Simulation summary

- Rh(111) with no preadsorbed species, band of the bend of CH bonded to two C and Co (mixed with the C-C stretch of CH bonded to two C and Co; the highest in wavenumber of 6 such; 2 modes per cell) at the reacting site after the step CoCp(CO)2 → Co(C5H5)(CO)* + CO*, cell area 1.0 nm²: r2SCAN+rVV10 (remark: the product may have lower forms) assigned motion's contribution to the vibrational band 59 %
- Ru(0001), with a quarter layer of O in hcp hollows (2×2), band of the skeletal bend at N bonded to two C and two Ru (mixed with the motion of the slab's own bonds; the 3rd highest in wavenumber of 3 such; one mode per cell) at the reacting site after the step Ti(NMe2)4 → Ti(NMe2)3* + NMe2*, cell area 1.0 nm²: r2SCAN+rVV10 (remark: the product may have lower forms) assigned motion's contribution to the vibrational band 29 %